First-principles data

When a single Pd adatom on a 1-ML pseudomorphic Pd film on W(110) is calculated with RPBE (remark: the same calculation in r2SCAN+rVV10 missed its lab check on metal adatoms; the added element's arrangement is assumed), the Ead, free-atom reference (negative for exothermic adsorption) is -2.355 eV.
When a single Ni adatom on a 1-ML pseudomorphic Ni film on Cu(100) is calculated with PBEsol (remark: the same calculation in r2SCAN+rVV10 missed its lab check on metal adatoms; the added element's arrangement is assumed), the Ead, free-atom reference (negative for exothermic adsorption) is -4.934 eV.